GFN1-xTB (tight binding) gives PbGe2Si3C6 in P31m a bulk elastic modulus of 175 GPa. r²SCAN predicts that a neutral Se-on-S antisite defect (site 1 of 3) in ordered In2S2.5Se0.5 in C2 (simulation box of 40 atoms) (remark: doubtful: the k-points may have missed a band edge, or a crossing of bands) has a calculated maximum bandgap in the neighbourhood of the Fermi energy of 0.777 eV and a calculated energy separation between the highest filled and lowest empty states of 0.777 eV. PBE gives a (11-20)-oriented HfNbC2 surface in R-3m (8.0 Å thin film) a mean nearest-neighbour (NN) spacing of 2.174 angstrom, a film thickness measured between the outermost atomic centers of 6.362 angstrom and a minimum nearest-neighbour distance of 2.086 angstrom. GLLB-SC predicts that a 2D slab of ordered Hf0.75Zr0.25S2 in P-3m1 (1 ML) has a calculated band gap E_g of 2.29 eV. PET-OMat-S (machine-learned potential) gives a neutral Ga interstitial in ordered GaSb0.5As0.5 in Pmm2 (pure-element reservoirs, 24-atom supercell) a formation energy of 1.51 eV. r²SCAN predicts that Mn2Fe3 in Fmmm has a DOS within ~0.2 eV of E_F of 0.921 states/eV per atom, a spin polarization P close to the Fermi level of 56.84 % and a largest local spin magnetic moment μ_spin of 2.484 μB. PBE predicts that the (100) surface of WMoGe2Si2 in C2/m (4.0 Å film) has a vacuum work function of 4.46 eV. PBE predicts that LiAlS2 (lithium aluminum disulfide) in R3m (remark: without LO-TO splitting) has an ω_max(Γ) of 558 cm-1. PBE predicts that the (11-20) surface of Cs2O in R-3m (8.5 Å film) has a calculated band gap E_g of 0.62 eV. As measured, Cs2O (R-3m) has a band gap of 2.0 eV (n-type). r²SCAN gives a (010)-oriented TiGeO4 surface in Cmmm (9.6 Å thin film) a surface energy of 1.30 J m⁻². LDA predicts that the (101) surface plane of CuO (cupric oxide) in P42/mmc (15.1 Å thin film) has a vacuum work function of 5.79 eV. When CuO (C2/c) is measured, the work function is 5.34 eV (photoemission). r²SCAN gives Mn at the Fe position in ScBi2FeO6 in R3 (sublattice concentration 1/4) (remark: not the ground state) a cell spin magnetic moment of 19 μB and a largest local spin magnetic moment μ_spin of 3.853 μB. rigid-ion Morse (force field) predicts that a (001)-oriented ordered Sn0.5Ge0.5O2 surface in P-421m (12.2 Å thin film) has a surface energy of 2.82 J m⁻². SevenNet-0+D3(BJ) (machine-learned potential) predicts that a neutral vacant O site (site 3 of 4) in ZnSiO3 (zinc metasilicate) in Imm2 (pure-element reservoirs, 30-atom supercell) has a formation energy of 6.59 eV. PBEsol predicts that the (010) surface of SnGeTe2 in Cm (6.4 Å film) has an E_vac − E_CBM of 4.26 eV. MACE-MPA-0 (machine-learned potential) predicts that IrPt4 in I4/m has a formation energy per atom of 0.05 eV/atom. r²SCAN predicts that ordered Sn0.5Ge0.25Si0.25 in Fmm2 has a DOS within ~0.2 eV of E_F of 0.337 states/eV per atom and a ⟨v_F⟩ of 9.683 10⁵ m/s. PBEsol gives the (11-20) surface of CdZnO2 in P3m1 (6.9 Å film) an E_vac − E_CBM of 5.02 eV. PBE gives CrTiZrN3 in Imm2 a magnetic moment of 0.36 μ_B/atom. PBE gives a neutral vacant Ni site in CuAl2-type Zr2Ni (simulation box of 24 atoms) a DOS within ~0.4 eV of E_F of 1.207 states/eV per atom. PBEsol predicts that a (11-20)-oriented ZrWTi2C4 surface in R-3m (7.8 Å thin film) has a vacuum work function of 3.88 eV. LDA (VWN) predicts that the (111) surface plane of Pd (palladium) (17.9 Å thin film) (remark: doubtful: it includes the strain energy of another functional's geometry) has a surface energy of 1.97 J m⁻². Experimentally, Pd (fcc, Fm-3m) has a mean surface energy of 2.1 J/m². LDA predicts that Cd substituting for Pb in Ca2Au2Pb in P4/mbm (1 in 6) has an energy of substitution of 0.21 eV. LDA gives Ge at the Ga position in a sheet of ordered In0.5Ga0.5Te (dopant: Ge, 11.1%) (remark: doubtful) a vacuum work function of 4.72 eV.